1. InSeCl7 in P1, at 4 GPa: rev-vdW-DF2 calculated band gap 2.5 eV
2. Y6NbSe12 in R-3: r2SCAN calculated band gap 0.0 eV
3. UCu2P2O10 in C2/m: HISS calculated band gap 4.9 eV
4. Ba2NbO4 in I4/mmm: HSEsol calculated band gap 0.0 eV
5. Mg2Ni10As3P in C2, +1.5% (010) biaxial strain: HSE06 calculated band gap 0.0 eV
6. CrAsS4 in C2/m, initial structure: C2: CAM-B3LYP calculated band gap 4.2 eV
7. TaNbAs2 in Imm2: vdW-DF2 calculated band gap 0.0 eV
8. Mn5Pd in P-62m: AM05+SOC calculated band gap 0.0 eV
9. hexagonal Pd2Ge in P-62m: MS2 calculated band gap 0.0 eV
10. Ni3ZnAg2Cu9 in Cm: HSE06 calculated band gap 0.0 eV
11. InGaP2 in P3m1: HSE06 calculated band gap 1.3 eV; vs observed: InGaP2 (phase not stated): band gap = 1.86 eV (lattice-matched to GaAs; varies with ordering)
12. Pd5Sn in Pmmn: OFR2 calculated band gap 0.0 eV
13. BaIrPb in P4/nmm, at p = 8 GPa: r2SCAN calculated band gap 0.0 eV
14. monoclinic SrBiO3, (010) in-plane biaxial strain of +3%, no out-of-plane cell relaxation: HSE06 calculated band gap 1.1 eV
15. Sr2Ca4SeTe5 in C2/m, uniaxial strain ∥ [010]: +2%, transverse dimensions constant: MS0 calculated band gap 2.1 eV
16. C6Br4O6Ru2 in C2/m, +2.4% shear strain between [100] and [010]: HSE06+D3 calculated band gap 3.5 eV
17. BaMg2Au2 in I4/mmm, uniaxial strain ∥ [001]: +1.5%, transverse dimensions constant: LDA calculated band gap 0.0 eV
18. Al5N3PAs in Imm2: M06-SX calculated band gap 0.7 eV
19. C4H5ClN2O4 in P21/c: revPBE0 calculated band gap 5.5 eV
20. K2NaTa3O9 in P-3m1, -2.4% (0001) biaxial strain: DD-RSH-CAM calculated band gap 4.4 eV
21. PuGe2 in C2/c, +2.25% uniaxial strain along [001]: optB86b-vdW+SOC calculated band gap 0.0 eV
22. Fe3Co3Pt2Ni2 in Pm: WC calculated band gap 0.0 eV
23. MoPdNi2Ge2 in P4mm, strained +3.6% in shear between [110] and [001]: PBEsol calculated band gap 0.0 eV
24. RhCoRu2Ni2 in Cm: LDA calculated band gap 0.0 eV